Q: What does harmonic transition-state theory on optB88-vdW//rev-vdW-DF2 give for the reaction OCCH2CC(O)O* → CH2CC(O)O* + CO* on Ir(100) (remark: the same calculation in rev-vdW-DF2 missed its lab check on barriers)?
A: The log10 of the forward rate constant in s⁻¹ (200 °C) is 6.3, the log10 of the forward rate constant in s⁻¹ (300 °C) is 7.6, the log10 of the forward rate constant in s⁻¹ (400 °C) is 8.5 and the log10 of the backward rate constant in s⁻¹ (300 °C, per site at unit coverages) is -0.6.

Q: What does harmonic transition-state theory on RPBE//rev-vdW-DF2 give for O$_2$* → 2 O* on Rh(111) with 1.3 nm⁻² of preadsorbed hexafluoroacetylacetonate (1.57 nm² cell, hfac: hexafluoroacetylacetonate)?
A: The log10 of the forward rate constant in s⁻¹ (200 °C) is 12.0, the log10 of the forward rate constant in s⁻¹ (300 °C) is 12.2, the log10 of the forward rate constant in s⁻¹ (400 °C) is 12.3 and the log10 of the backward rate constant in s⁻¹ (300 °C, per site at unit coverages) is -8.7.

Q: What does harmonic transition-state theory on optB88-vdW//rev-vdW-DF2 give for the reaction Ru(Me-amd)2(CO)2* → Ru(CH3NC(CH3)NCH2)(Me-amd)(CO)2* + H* on Ru(10-15) precovered with 10.6 B per nm² (1.69 nm² cell, Me-amd: N,N'-dimethylacetamidinate) (remark: the same calculation in rev-vdW-DF2 missed its lab check on clean surfaces' barriers; the surface itself rearranges; a bond is so stretched that an adsorbate may be little more than its pieces; the barrier may be far too high, as the path may not begin at the reactant's lowest pose; the search may have missed a lower arrangement of the layer; may be too fast, as any rise to the separated fragments isn't counted)?
A: The log10 of the forward rate constant in s⁻¹ (200 °C) is 4.9, the log10 of the forward rate constant in s⁻¹ (300 °C) is 6.2 and the log10 of the forward rate constant in s⁻¹ (400 °C) is 7.0.

Q: What does harmonic transition-state theory on rev-vdW-DF2 give for MoO$_2$I$_2$* → MoOI$_2$* + O* on Mo(321) precovered with 12.6 NH/nm² (in-plane cell area 1.11 nm²) (remark: this method missed its lab check on clean surfaces' barriers; it may split as it lands; the barrier may be too high, as the path starts above the reactants' lowest state; the layer rearranges into a higher form than its reference, and a lower one may exist; may be too fast, as any rise to the separated fragments isn't counted)?
A: The log10 of the forward rate constant in s⁻¹ (200 °C) is 1.0, the log10 of the forward rate constant in s⁻¹ (300 °C) is 2.9 and the log10 of the forward rate constant in s⁻¹ (400 °C) is 4.3.